Relaxed structures from a DFT study of Ni on Ti's site in TiO2 (P42/mnm)

They can include metastable forms and reference structures, such as a clean host or a free molecule. Learned potentials proposed many of the starting structures, and made any amorphous part.

A periodic cell (NiO96Ti47, charge -2, net moment 2 μB), relaxed in HSE06:
144
Lattice="0 9.1924 8.8595 9.1924 0 -8.8595 0 9.1924 -8.8595" pbc="T T T"
O 7.781 7.78 -14.765
Ti 9.181 9.15 -14.819
O 8.303 5.491 -13.293
O 5.491 8.301 -13.293
O 8.293 10.09 -13.271
Ti 6.927 11.536 -13.272
Ti 9.187 4.598 -11.815
O 7.787 7.788 -11.799
Ti 4.562 9.176 -11.82
O 5.997 10.598 -11.806
O 7.782 12.383 -11.809
Ti 6.937 6.931 -10.351
Ti 6.846 11.47 -10.356
O 8.301 5.49 -10.334
O 5.49 8.299 -10.331
O 3.699 10.075 -10.342
O 8.291 10.093 -10.323
O 5.486 12.889 -10.341
O 8.304 14.679 -10.341
O 7.795 3.183 -8.86
Ti 4.64 4.675 -8.857
O 6.003 6.003 -8.86
O 3.19 7.789 -8.86
O 7.788 7.786 -8.86
Ni 0.002 9.191 -8.859
Ti 4.592 9.153 -8.861
Ti 9.178 9.289 -8.858
O 1.443 10.633 -8.859
O 5.987 10.597 -8.86
O 7.784 12.394 -8.859
Ti 9.138 13.712 -8.861
O 7.75 16.94 -8.859
Ti 6.955 2.235 -7.401
O 5.486 3.711 -7.377
O 3.713 5.484 -7.378
O 8.301 5.49 -7.385
Ti 2.236 6.917 -7.395
Ti 6.936 6.927 -7.367
O 5.49 8.299 -7.388
O 3.699 10.075 -7.377
O 8.292 10.093 -7.397
Ti 2.283 11.461 -7.41
Ti 6.843 11.479 -7.366
O 5.486 12.889 -7.379
O 8.304 14.679 -7.378
Ti 6.916 16.104 -7.407
O 8.263 0.932 -7.287
O 0.936 8.255 -7.29
Ti 4.615 4.56 -5.953
O 5.979 1.411 -5.894
O 3.192 3.189 -5.909
O 7.782 3.213 -5.888
Ti 9.187 4.595 -5.908
O 1.413 5.975 -5.895
O 6.005 6.002 -5.904
O 3.215 7.777 -5.889
O 7.787 7.789 -5.92
Ti 4.568 9.18 -5.902
O 1.41 10.601 -5.899
O 5.996 10.598 -5.914
O 3.195 12.387 -5.895
O 7.781 12.383 -5.911
Ti 4.554 13.74 -5.915
O 5.997 15.189 -5.894
Ti 9.187 9.185 -5.842
Ti 6.832 16.038 -4.457
Ti 2.379 16.066 -4.455
O 5.493 3.699 -4.429
O 3.7 5.491 -4.425
O 8.303 5.491 -4.426
Ti 6.833 6.847 -4.402
Ti 2.384 6.873 -4.408
O 0.889 8.299 -4.412
O 5.491 8.302 -4.426
O 3.7 10.08 -4.432
O 8.293 10.091 -4.449
Ti 2.256 11.469 -4.434
Ti 6.928 11.539 -4.449
O 0.89 12.891 -4.432
O 5.492 12.892 -4.432
O 3.699 14.684 -4.437
O 3.195 3.194 -2.967
O 5.996 5.996 -2.967
O 7.781 7.78 -2.954
Ti 0 9.182 -3.017
Ti 4.65 9.251 -2.955
O 1.406 10.6 -2.952
O 5.979 10.603 -2.966
O 3.191 12.381 -2.951
O 7.782 12.405 -2.973
Ti 0.03 13.834 -2.953
O 1.413 15.167 -2.965
O 6.004 15.195 -2.956
O 3.215 16.97 -2.972
Ti 4.565 4.55 -2.94
O 1.403 5.998 -2.947
O 3.188 7.781 -2.948
Ti 9.189 9.151 -2.898
Ti 4.618 13.753 -2.903
O 8.264 10.124 -1.573
O 0.937 17.447 -1.57
O 0.887 3.703 -1.481
O 3.705 5.483 -1.478
Ti 2.234 6.948 -1.493
Ti 6.921 6.917 -1.451
O 0.899 8.297 -1.472
O 5.488 8.303 -1.479
O 3.705 10.087 -1.472
Ti 6.956 11.426 -1.461
Ti 2.329 11.517 -1.471
O 0.891 12.894 -1.473
O 5.486 12.903 -1.483
O 3.712 14.676 -1.482
Ti 2.236 16.101 -1.465
Ti 2.287 2.274 -1.44
O 3.196 3.196 0
Ti 0.022 4.604 -0.002
Ti 4.56 4.656 0.001
O 1.399 5.994 0
O 5.991 5.99 0
O 3.196 7.789 0
Ti 4.568 9.157 -0.002
O 1.403 10.598 0
O 6.015 10.591 0
O 3.184 12.376 0
O 1.407 15.203 0
O 0.886 3.702 1.481
O 3.704 5.484 1.477
Ti 2.234 6.95 1.49
O 0.899 8.297 1.47
O 5.488 8.303 1.479
O 3.705 10.086 1.472
Ti 2.325 11.51 1.484
O 0.891 12.894 1.473
O 1.403 5.998 2.947
O 3.187 7.782 2.948
O 1.407 10.601 2.95
Ti 0.035 13.836 2.948
Ti 4.651 9.249 2.952
O 0.889 8.299 4.412
O 3.701 10.08 4.432
Ti 2.26 11.473 4.446
O 0.89 12.892 4.432
O 1.41 10.6 5.899

A periodic cell (NiO96Ti47, charge -1, net moment 1 μB), relaxed in HSE06:
144
Lattice="0 9.1924 8.8595 9.1924 0 -8.8595 0 9.1924 -8.8595" pbc="T T T"
Ti 9.119 9.211 -14.861
O 7.78 7.787 -14.769
O 8.299 10.083 -13.301
Ti 9.164 9.243 -11.865
Ti 9.185 4.54 -11.816
O 7.789 7.79 -11.806
Ti 4.572 9.148 -11.815
O 6.001 10.6 -11.816
O 7.786 12.384 -11.819
Ti 9.177 13.756 -11.813
Ti 6.947 6.949 -10.353
O 8.301 5.491 -10.334
O 5.489 8.302 -10.337
O 3.708 10.086 -10.338
O 8.296 10.089 -10.342
Ti 6.864 11.422 -10.346
O 5.484 12.893 -10.342
O 8.292 14.67 -10.336
Ni 9.191 0.001 -8.859
O 7.787 3.195 -8.861
Ti 9.177 4.632 -8.863
Ti 4.665 4.668 -8.856
O 5.998 6.002 -8.858
O 3.191 7.792 -8.856
O 7.785 7.788 -8.861
Ti 4.584 9.204 -8.862
O 6 10.595 -8.865
O 7.788 12.384 -8.858
Ti 4.633 13.77 -8.867
Ti 9.145 13.761 -8.859
O 8.306 0.887 -7.419
Ti 6.9 2.372 -7.4
O 5.495 3.705 -7.39
O 3.703 5.496 -7.385
O 8.304 5.494 -7.385
Ti 6.913 6.948 -7.367
Ti 2.281 6.971 -7.409
O 0.879 8.316 -7.411
O 5.492 8.305 -7.383
O 3.711 10.089 -7.382
O 8.299 10.091 -7.387
Ti 2.257 11.489 -7.407
Ti 6.979 11.454 -7.368
O 5.485 12.894 -7.379
O 8.294 14.672 -7.381
Ti 6.887 16.107 -7.409
O 6.006 1.397 -5.914
O 3.19 3.194 -5.914
O 7.791 3.185 -5.916
Ti 4.537 4.64 -5.903
O 1.389 6.014 -5.914
O 6 6.005 -5.91
O 3.175 7.801 -5.915
O 7.792 7.789 -5.914
Ti 4.618 9.236 -5.909
O 1.404 10.603 -5.906
O 6.003 10.592 -5.904
O 3.199 12.388 -5.891
O 7.788 12.374 -5.904
Ti 4.589 13.712 -5.918
O 5.996 15.186 -5.888
Ti 6.864 16.029 -4.457
O 3.704 0.893 -4.431
Ti 6.851 2.374 -4.434
O 0.893 3.706 -4.431
O 5.492 3.699 -4.445
O 3.698 5.491 -4.442
O 8.297 5.484 -4.431
Ti 6.855 6.834 -4.405
Ti 2.25 6.976 -4.44
O 0.893 8.298 -4.432
O 5.483 8.298 -4.43
O 3.705 10.087 -4.429
O 8.297 10.085 -4.428
Ti 6.977 11.439 -4.425
Ti 2.281 11.453 -4.436
O 0.892 12.899 -4.428
O 5.487 12.893 -4.418
O 3.697 14.684 -4.416
O 8.297 14.677 -4.43
Ti 2.354 16.064 -4.429
O 5.485 17.491 -4.428
O 3.195 3.198 -2.971
O 1.402 6.006 -2.954
O 5.992 5.994 -2.973
O 3.186 7.791 -2.958
Ti 4.599 9.151 -2.955
O 1.402 10.597 -2.959
Ti 4.644 13.765 -2.967
O 6.002 15.191 -2.951
Ti 4.529 4.596 -2.933
O 7.785 7.779 -2.949
O 6.013 10.583 -2.943
O 3.191 12.381 -2.946
O 7.801 12.372 -2.95
O 1.396 15.2 -2.942
O 3.185 16.987 -2.948
O 0.893 3.709 -1.481
O 3.7 5.486 -1.484
Ti 2.224 6.882 -1.496
Ti 6.917 6.916 -1.454
O 0.898 8.296 -1.471
O 5.477 8.293 -1.479
O 3.702 10.084 -1.474
Ti 6.866 11.426 -1.457
Ti 2.344 11.537 -1.474
O 0.89 12.896 -1.477
O 5.493 12.893 -1.476
O 3.697 14.685 -1.471
Ti 2.281 16 -1.463
Ti 2.292 2.293 -1.44
O 8.309 10.07 -1.45
O 0.88 17.498 -1.441
O 1.448 1.452 0
O 3.201 3.204 -0.001
O 1.404 5.999 -0.002
O 5.984 5.985 0.002
O 7.738 7.741 0
O 3.194 7.788 0.005
Ti 0.081 9.221 0.007
Ti 4.549 9.19 -0.001
O 1.402 10.594 0.001
O 5.999 10.597 -0.003
O 3.184 12.378 -0.001
O 1.403 15.195 0.003
O 0.894 3.712 1.48
O 3.7 5.491 1.484
Ti 2.371 6.889 1.48
O 0.897 8.302 1.479
O 5.48 8.297 1.48
O 3.705 10.086 1.476
Ti 2.309 11.53 1.49
O 0.893 12.898 1.477
Ti 0.043 4.633 2.953
O 1.404 5.999 2.957
O 3.188 7.781 2.958
Ti 0.04 9.136 3.006
Ti 4.654 9.236 2.95
O 1.407 10.596 2.955
Ti 0.037 13.84 2.952
O 0.893 8.294 4.439
Ti 2.283 11.443 4.449
O 1.408 10.596 5.904
Ti 0.01 9.145 6.02

A periodic cell (NiO96Ti47), relaxed in HSE06:
144
Lattice="0 9.1924 8.8595 9.1924 0 -8.8595 0 9.1924 -8.8595" pbc="T T T"
O 7.79 7.79 -14.75
Ti 9.091 9.199 -14.775
O 8.304 10.081 -13.3
Ti 6.946 6.889 -13.242
Ti 9.133 4.534 -11.822
O 7.783 7.782 -11.811
Ti 4.552 9.145 -11.831
O 6.006 10.601 -11.812
O 7.789 12.386 -11.812
Ti 9.162 13.753 -11.827
Ti 6.915 11.421 -10.359
O 8.303 5.487 -10.334
Ti 6.893 6.952 -10.303
O 5.49 8.3 -10.337
O 3.697 10.082 -10.332
O 8.3 10.087 -10.341
O 5.482 12.902 -10.329
O 8.309 14.688 -10.334
O 7.784 3.193 -8.859
O 6.002 6.001 -8.858
O 3.194 7.782 -8.86
O 7.79 7.791 -8.863
Ti 4.595 9.256 -8.873
O 6 10.596 -8.865
O 7.792 12.386 -8.857
Ti 4.508 13.672 -8.859
Ti 9.161 13.817 -8.869
Ti 4.614 4.58 -8.815
O 1.335 10.533 -8.848
O 8.317 0.871 -7.431
Ti 6.938 2.351 -7.414
O 5.495 3.701 -7.388
O 3.71 5.483 -7.383
O 8.303 5.491 -7.384
Ti 2.258 7.003 -7.435
O 0.867 8.324 -7.436
O 5.49 8.301 -7.378
O 3.695 10.078 -7.387
O 8.303 10.082 -7.38
Ti 2.187 11.383 -7.381
Ti 6.911 11.557 -7.385
O 5.484 12.892 -7.396
O 8.305 14.682 -7.384
Ti 6.872 6.85 -7.345
Ti 6.842 16.035 -7.34
O 6.013 1.395 -5.907
O 3.194 3.192 -5.903
O 7.796 3.178 -5.915
Ti 4.529 4.642 -5.893
O 1.39 6.015 -5.911
O 6.004 6.001 -5.907
O 3.174 7.8 -5.917
O 7.791 7.785 -5.902
Ti 4.624 9.158 -5.929
Ti 9.162 9.234 -5.872
O 1.4 10.589 -5.9
O 5.999 10.598 -5.904
O 3.185 12.375 -5.908
O 7.784 12.384 -5.911
Ti 4.525 13.792 -5.895
O 6.005 15.194 -5.916
Ti 2.241 6.894 -4.464
O 3.706 0.897 -4.427
Ti 2.36 2.313 -4.439
Ti 6.827 2.328 -4.445
O 0.895 3.706 -4.434
O 5.492 3.704 -4.425
O 3.702 5.493 -4.431
O 8.297 5.487 -4.427
Ti 6.956 6.904 -4.406
O 0.89 8.299 -4.439
O 5.486 8.295 -4.433
O 3.706 10.09 -4.424
O 8.296 10.091 -4.431
Ti 6.876 11.434 -4.441
Ti 2.377 11.489 -4.434
O 0.895 12.901 -4.427
O 5.488 12.893 -4.428
O 3.708 14.676 -4.432
O 8.293 14.676 -4.423
O 5.483 17.488 -4.425
O 1.41 6.006 -2.955
O 3.194 7.789 -2.953
O 7.802 7.801 -2.968
Ti 4.563 9.134 -2.962
Ti 0.069 9.243 -2.962
O 1.405 10.595 -2.952
O 3.192 12.381 -2.951
Ti 4.672 13.797 -2.967
O 3.171 3.174 -2.943
Ti 4.689 4.679 -2.915
O 6.01 6.011 -2.948
O 6.02 10.587 -2.947
O 7.801 12.369 -2.945
O 1.4 15.207 -2.946
O 6.001 15.189 -2.949
O 3.181 16.989 -2.943
Ti 2.265 2.307 -1.536
O 0.89 3.697 -1.474
O 3.705 5.486 -1.471
Ti 2.265 6.864 -1.511
O 0.896 8.298 -1.479
O 5.495 8.31 -1.477
O 3.705 10.084 -1.475
Ti 2.304 11.547 -1.471
Ti 6.863 11.457 -1.464
O 0.896 12.896 -1.477
O 5.497 12.886 -1.479
O 3.702 14.68 -1.478
Ti 2.346 15.992 -1.475
Ti 6.942 6.973 -1.397
O 8.321 10.064 -1.425
O 0.867 17.519 -1.419
O 3.162 3.161 0
Ti 0.011 4.657 -0.017
O 1.406 5.999 -0.005
O 6.055 6.057 -0.004
O 3.197 7.791 0.005
O 7.856 7.862 -0.013
Ti 0.005 9.161 0.033
Ti 4.569 9.22 -0.019
Ni 9.186 9.193 0.002
O 1.406 10.599 0.002
O 5.999 10.602 0
O 3.192 12.383 -0.003
O 1.412 15.19 0.001
O 0.89 3.694 1.48
O 3.701 5.483 1.471
Ti 2.343 6.953 1.469
O 0.896 8.298 1.471
O 5.492 8.303 1.484
O 3.705 10.088 1.478
Ti 2.265 11.448 1.467
O 0.896 12.895 1.483
Ti 0.053 4.578 2.943
Ti 4.655 9.192 2.936
O 1.406 10.594 2.95
Ti 0.042 13.772 2.939
O 1.404 6 2.959
O 3.189 7.785 2.952
Ti 2.235 6.909 4.417
O 0.897 8.3 4.441
O 1.398 10.591 5.9
Ti 0.041 9.174 6.002

A periodic cell (NiO96Ti47, charge +2, net moment 2 μB), relaxed in HSE06:
144
Lattice="0 9.1924 8.8595 9.1924 0 -8.8595 0 9.1924 -8.8595" pbc="T T T"
Ni 9.191 9.193 -17.657
Ti 9.134 9.135 -14.762
O 7.791 7.789 -14.74
Ti 6.95 6.886 -13.255
O 8.301 10.084 -13.299
Ti 9.138 4.546 -11.82
O 7.777 7.78 -11.811
Ti 4.531 9.16 -11.843
O 6.003 10.606 -11.813
O 7.787 12.389 -11.805
Ti 9.149 13.767 -11.836
Ti 6.881 11.484 -10.387
O 8.302 5.485 -10.334
Ti 6.87 6.955 -10.338
O 5.489 8.298 -10.333
O 3.699 10.09 -10.325
O 8.3 10.087 -10.348
O 5.48 12.901 -10.334
O 8.305 14.692 -10.329
O 7.782 3.188 -8.862
O 5.997 5.998 -8.85
O 3.187 7.783 -8.863
O 7.789 7.789 -8.86
Ti 9.178 9.178 -8.948
Ti 4.626 9.269 -8.874
O 6.001 10.605 -8.861
O 3.159 12.353 -8.852
O 7.788 12.391 -8.856
Ti 9.174 13.835 -8.871
Ti 4.603 4.604 -8.757
O 1.324 10.517 -8.838
O 8.325 0.865 -7.414
Ti 6.966 2.303 -7.44
O 5.491 3.708 -7.374
O 3.707 5.492 -7.372
O 8.299 5.493 -7.381
Ti 6.921 6.84 -7.395
Ti 2.301 6.967 -7.441
O 0.863 8.325 -7.415
O 5.491 8.302 -7.378
O 3.695 10.078 -7.382
O 8.298 10.091 -7.406
Ti 2.204 11.378 -7.366
Ti 6.938 11.548 -7.411
O 5.479 12.896 -7.396
O 8.307 14.685 -7.379
Ti 6.833 16.033 -7.354
Ti 4.568 13.761 -5.965
O 6.012 1.394 -5.904
O 3.196 3.193 -5.882
O 7.797 3.174 -5.914
Ti 4.597 4.599 -5.864
O 1.393 6.012 -5.904
O 6.015 6.009 -5.883
O 3.176 7.795 -5.914
O 7.797 7.792 -5.904
Ti 4.625 9.137 -5.942
O 1.405 10.591 -5.891
O 6.001 10.6 -5.897
O 3.191 12.377 -5.909
O 7.779 12.381 -5.907
O 6 15.19 -5.917
Ti 2.353 2.337 -4.478
Ti 6.849 2.266 -4.471
Ti 2.262 6.851 -4.471
Ti 6.947 6.904 -4.469
O 8.301 10.091 -4.461
Ti 6.833 11.449 -4.464
O 5.493 3.712 -4.422
O 3.711 5.493 -4.424
O 8.296 5.503 -4.419
O 0.891 8.302 -4.438
O 5.5 8.298 -4.425
O 3.71 10.095 -4.417
Ti 2.384 11.475 -4.443
O 0.893 12.909 -4.424
O 5.489 12.895 -4.429
O 3.702 14.683 -4.432
O 8.286 14.671 -4.416
O 5.471 17.485 -4.421
Ti 9.191 9.192 -3.163
O 1.413 6.004 -2.954
Ti 4.572 9.146 -2.962
Ti 0.068 9.263 -2.996
O 3.199 12.395 -2.951
Ti 4.631 13.827 -3.026
O 3.153 3.158 -2.945
Ti 4.699 4.702 -2.935
O 6.019 6.024 -2.938
O 3.196 7.787 -2.947
O 7.84 7.842 -2.91
O 1.406 10.602 -2.95
O 6.035 10.585 -2.935
O 7.806 12.355 -2.921
O 1.391 15.228 -2.934
O 5.991 15.187 -2.944
O 3.161 16.999 -2.921
Ti 2.28 2.3 -1.549
O 0.893 3.702 -1.466
O 3.706 5.483 -1.474
Ti 2.289 6.88 -1.527
O 0.893 8.301 -1.489
O 5.496 8.31 -1.472
O 3.712 10.093 -1.475
Ti 2.301 11.577 -1.487
Ti 6.749 11.619 -1.487
O 0.903 12.905 -1.476
O 5.473 12.909 -1.478
O 3.716 14.668 -1.478
Ti 2.427 15.947 -1.487
Ti 6.926 6.962 -1.422
O 8.324 10.057 -1.337
O 0.862 17.518 -1.338
Ti 4.478 4.479 -0.025
Ti 0.037 4.662 -0.034
O 1.411 6.003 -0.001
O 6.058 6.062 0.002
O 3.197 7.79 0.004
O 7.867 7.873 -0.017
Ti 4.576 9.238 -0.029
O 1.405 10.6 -0.002
O 6.003 10.606 0
O 3.193 12.391 0.004
O 1.411 15.198 -0.001
Ti 2.355 6.938 1.448
Ti 2.27 11.437 1.432
O 0.89 3.691 1.482
O 3.703 5.479 1.465
O 0.898 8.3 1.453
O 5.494 8.304 1.488
O 3.702 10.091 1.478
O 0.897 12.896 1.484
Ti 0.017 9.211 2.813
Ti 0.039 4.534 2.939
Ti 4.633 9.159 2.935
O 1.402 10.593 2.946
Ti 0.032 13.759 2.929
O 1.408 6 2.961
O 3.188 7.779 2.953
Ti 2.258 6.835 4.395
O 0.898 8.301 4.4
O 3.687 10.083 4.439
O 0.889 12.882 4.432
O 1.345 10.54 5.984

A periodic cell (NiO96Ti47, charge +1, net moment 1 μB), relaxed in HSE06:
144
Lattice="0 9.1924 8.8595 9.1924 0 -8.8595 0 9.1924 -8.8595" pbc="T T T"
O 7.791 7.79 -14.752
Ti 9.109 9.171 -14.776
Ti 6.958 6.878 -13.261
O 8.309 10.078 -13.302
Ti 9.127 4.514 -11.816
O 7.783 7.776 -11.816
Ti 4.588 9.168 -11.825
O 6.004 10.595 -11.811
O 7.79 12.382 -11.811
Ti 9.172 13.75 -11.82
Ti 6.9 11.448 -10.362
O 8.304 5.484 -10.337
Ti 6.894 6.946 -10.33
O 5.491 8.29 -10.341
O 3.701 10.081 -10.332
O 8.302 10.084 -10.347
O 5.484 12.896 -10.337
O 8.309 14.682 -10.336
O 7.785 3.19 -8.856
O 6.007 5.99 -8.856
O 3.187 7.777 -8.871
O 7.79 7.787 -8.865
Ti 9.19 9.16 -8.929
Ti 4.596 9.267 -8.869
O 1.333 10.518 -8.852
O 6 10.596 -8.872
O 3.163 12.349 -8.863
O 7.791 12.384 -8.864
Ti 4.516 13.644 -8.875
Ti 9.143 13.82 -8.872
Ni 9.17 0.016 -8.839
Ti 4.668 4.518 -8.817
O 8.317 0.87 -7.435
Ti 6.969 2.337 -7.405
O 5.501 3.696 -7.373
O 3.715 5.477 -7.386
O 8.306 5.49 -7.385
Ti 6.865 6.855 -7.38
Ti 2.259 6.98 -7.438
O 0.861 8.326 -7.429
O 5.492 8.294 -7.383
O 3.694 10.074 -7.393
O 8.3 10.084 -7.393
Ti 2.19 11.383 -7.385
Ti 6.906 11.551 -7.382
O 5.479 12.896 -7.404
O 8.308 14.681 -7.389
Ti 6.843 16.028 -7.362
O 6.017 1.391 -5.905
O 3.198 3.188 -5.895
O 7.797 3.172 -5.913
Ti 4.52 4.655 -5.914
O 1.394 6.011 -5.915
O 6.012 6.004 -5.898
O 3.178 7.795 -5.924
O 7.796 7.788 -5.904
Ti 4.6 9.122 -5.923
O 1.401 10.591 -5.903
O 5.996 10.605 -5.913
O 3.187 12.377 -5.916
O 7.776 12.387 -5.917
Ti 4.505 13.829 -5.919
O 6.004 15.192 -5.923
Ti 2.377 2.299 -4.465
Ti 6.832 2.346 -4.459
O 8.281 10.109 -4.457
Ti 2.381 11.49 -4.452
Ti 6.795 11.482 -4.459
O 3.706 0.892 -4.427
O 5.495 3.707 -4.419
O 3.703 5.494 -4.429
O 8.301 5.49 -4.427
Ti 2.236 6.868 -4.445
Ti 6.972 6.891 -4.448
O 0.891 8.298 -4.449
O 5.494 8.296 -4.434
O 3.707 10.087 -4.431
O 0.903 12.905 -4.426
O 5.488 12.891 -4.441
O 3.718 14.671 -4.427
O 8.294 14.673 -4.43
O 5.48 17.48 -4.424
O 1.414 6.006 -2.96
O 3.194 7.785 -2.957
Ti 4.56 9.128 -2.962
Ti 0.067 9.257 -3.003
Ti 9.073 9.323 -3.04
O 1.408 10.595 -2.955
O 6.023 10.586 -2.953
O 3.203 12.379 -2.955
Ti 4.664 13.805 -2.999
O 6.005 15.178 -2.952
O 3.161 3.166 -2.949
Ti 4.698 4.69 -2.942
O 6.014 6.018 -2.948
O 7.835 7.806 -2.949
O 7.8 12.364 -2.948
O 1.395 15.222 -2.931
O 3.166 16.992 -2.926
Ti 2.263 2.31 -1.555
O 0.89 3.693 -1.478
O 3.707 5.482 -1.476
Ti 2.293 6.842 -1.496
O 0.894 8.298 -1.485
O 5.498 8.307 -1.482
O 3.707 10.084 -1.479
Ti 2.31 11.548 -1.491
Ti 6.867 11.453 -1.461
O 0.904 12.896 -1.484
O 5.505 12.876 -1.477
O 3.731 14.651 -1.481
Ti 2.436 15.922 -1.473
Ti 6.92 6.981 -1.424
O 8.318 10.063 -1.421
O 0.857 17.523 -1.35
Ti 0.008 4.664 -0.012
O 1.408 6 -0.005
O 6.059 6.057 -0.008
O 3.194 7.788 0.004
O 7.867 7.859 -0.024
Ti 4.569 9.243 -0.008
O 1.407 10.596 -0.003
O 5.998 10.601 0.003
O 3.2 12.377 -0.003
O 1.414 15.191 -0.01
Ti 2.251 11.455 1.442
O 0.895 3.694 1.477
O 3.697 5.487 1.463
Ti 2.365 6.948 1.476
O 0.895 8.299 1.465
O 5.494 8.301 1.48
O 3.707 10.085 1.476
O 0.899 12.89 1.479
Ti 0.003 9.207 2.847
Ti 0.089 4.605 2.944
Ti 4.666 9.183 2.938
O 1.405 10.589 2.946
Ti 0.045 13.756 2.946
O 1.403 6.009 2.965
O 3.183 7.789 2.956
O 0.878 8.321 4.443
O 0.89 12.886 4.424
Ti 2.192 6.984 4.454
O 1.388 10.551 5.927

A periodic cell (NiO96Ti47), relaxed in HSE06:
144
Lattice="0 9.1924 8.8595 9.1924 0 -8.8595 0 9.1924 -8.8595" pbc="T T T"
O 7.789 7.794 -14.753
Ti 9.085 9.212 -14.789
O 8.302 10.085 -13.303
Ti 6.946 6.898 -13.246
Ti 9.126 4.545 -11.822
O 7.782 7.786 -11.815
Ti 4.539 9.153 -11.834
O 6.006 10.605 -11.815
O 7.788 12.389 -11.813
Ti 9.151 13.766 -11.83
Ti 6.918 11.434 -10.356
O 8.302 5.489 -10.338
Ti 6.876 6.949 -10.31
O 5.489 8.302 -10.339
O 3.696 10.085 -10.335
O 8.299 10.09 -10.342
O 5.482 12.905 -10.332
O 8.31 14.692 -10.338
O 7.783 3.194 -8.863
O 6.002 6.005 -8.861
O 3.192 7.785 -8.863
O 7.789 7.794 -8.866
Ti 4.602 9.259 -8.873
O 5.999 10.6 -8.868
O 7.791 12.39 -8.86
Ti 4.497 13.679 -8.863
Ti 9.164 13.818 -8.868
Ti 4.598 4.572 -8.832
Ti 9.177 9.162 -8.842
O 8.317 0.873 -7.437
Ti 6.916 2.369 -7.411
O 5.495 3.703 -7.391
O 3.708 5.486 -7.386
O 8.301 5.493 -7.388
Ti 6.875 6.844 -7.354
Ti 2.256 7.002 -7.438
O 0.866 8.327 -7.439
O 5.489 8.304 -7.382
O 3.694 10.081 -7.391
O 8.302 10.084 -7.384
Ti 2.19 11.384 -7.384
Ti 6.901 11.564 -7.381
O 5.483 12.895 -7.399
O 8.304 14.685 -7.387
Ti 6.847 16.038 -7.348
O 6.012 1.399 -5.911
O 3.194 3.196 -5.907
O 7.796 3.183 -5.919
Ti 4.526 4.655 -5.897
O 1.389 6.019 -5.914
O 6.003 6.004 -5.911
O 3.174 7.804 -5.92
O 7.79 7.787 -5.906
Ti 4.616 9.152 -5.932
Ti 9.164 9.242 -5.882
O 1.399 10.593 -5.904
O 6 10.602 -5.908
O 3.185 12.378 -5.911
O 7.784 12.388 -5.915
Ti 4.529 13.807 -5.903
O 6.004 15.197 -5.92
Ti 2.232 6.893 -4.466
O 3.706 0.9 -4.43
Ti 2.36 2.329 -4.443
Ti 6.82 2.32 -4.441
O 0.895 3.709 -4.438
O 5.491 3.707 -4.427
O 3.702 5.497 -4.434
O 8.296 5.49 -4.43
Ti 6.951 6.92 -4.415
O 0.89 8.302 -4.44
O 5.486 8.298 -4.437
O 3.706 10.093 -4.427
O 8.298 10.092 -4.435
Ti 6.874 11.426 -4.438
Ti 2.377 11.503 -4.44
O 0.894 12.904 -4.431
O 5.489 12.896 -4.431
O 3.704 14.682 -4.438
O 8.292 14.679 -4.426
O 5.481 17.491 -4.429
O 1.41 6.01 -2.958
O 6.009 6.015 -2.951
O 3.194 7.792 -2.955
O 7.802 7.803 -2.971
Ti 0.069 9.237 -2.972
Ti 4.556 9.15 -2.963
O 1.404 10.599 -2.953
O 6.021 10.588 -2.951
O 3.192 12.385 -2.955
Ti 4.688 13.77 -2.959
O 6.001 15.193 -2.952
O 3.17 3.176 -2.946
Ti 4.696 4.68 -2.921
O 7.802 12.371 -2.948
O 1.4 15.209 -2.949
O 3.181 16.992 -2.944
Ti 2.259 2.306 -1.54
O 0.89 3.7 -1.477
O 3.704 5.489 -1.473
Ti 2.274 6.873 -1.515
O 0.895 8.301 -1.483
O 5.495 8.313 -1.48
O 3.705 10.086 -1.48
Ti 6.912 11.429 -1.458
Ti 2.283 11.546 -1.478
O 0.895 12.898 -1.48
O 5.495 12.892 -1.482
O 3.703 14.683 -1.479
Ti 2.351 15.999 -1.477
Ti 6.938 6.976 -1.403
O 8.321 10.065 -1.429
O 0.867 17.521 -1.422
O 1.335 1.343 0.008
O 3.161 3.165 -0.003
Ti 0.019 4.661 -0.02
O 1.405 6.002 -0.007
O 6.056 6.062 -0.008
O 3.196 7.795 0.001
O 7.855 7.864 -0.016
Ti 4.575 9.224 -0.023
Ni 9.185 9.195 -0.002
O 1.406 10.603 -0.002
O 5.999 10.604 -0.004
O 3.192 12.386 -0.006
O 1.411 15.192 -0.002
O 0.889 3.697 1.476
O 3.701 5.486 1.468
Ti 2.327 6.968 1.464
O 0.896 8.301 1.467
O 5.492 8.307 1.48
O 3.704 10.092 1.474
Ti 2.27 11.442 1.462
O 0.895 12.899 1.478
Ti 0.043 4.567 2.943
O 3.188 7.789 2.948
Ti 4.65 9.184 2.936
O 1.406 10.597 2.946
Ti 0.037 13.766 2.938
O 1.403 6.004 2.955
Ti 2.253 6.875 4.411
O 0.896 8.303 4.439
O 1.398 10.594 5.898
Ti 0.067 9.151 5.973
